| Crystal | Space group | System | Method | Lattice thermal conductivity (k_L) [W m⁻¹ K⁻¹] | Lattice thermal conductivity κ_pure of isotopically pure material [W m⁻¹ K⁻¹] | κ_L at 100 nm grain size [W m⁻¹ K⁻¹] | Phonon thermal diffusivity [mm²/s] | C_V per unit volume [MJ/(m³ K)] | Heat-capacity-weighted phonon–phonon linewidth in per cent of frequency |
|---|---|---|---|---|---|---|---|---|---|
| O7 Si2 Tm2 | C2/m, No. 12 | at 300 K | r²SCAN | 9.0 | 9.1 | 5.3 | 4.0 | 2.26 | 1.7 |